Calculations on cesium lanthanum chloride (CsLaCl4) (space group No. 166) with GGA-PBEsol yield a B0 of 24 GPa. Calculations on silver copper chloride (AgCuCl2) (space group No. 160) with GFN1-xTB (tight binding) yield a B0 of 49 GPa. With SevenNet-l3i5 (machine-learned potential), we obtain for copper tin zinc oxide (CuSnZn2O4) (space group No. 12) a B0 of 67 GPa. With PET-OMat-S (machine-learned potential), we obtain for indium scandium aluminum nitride (In2ScAlN4) (space group No. 6) a B0 of 138 GPa.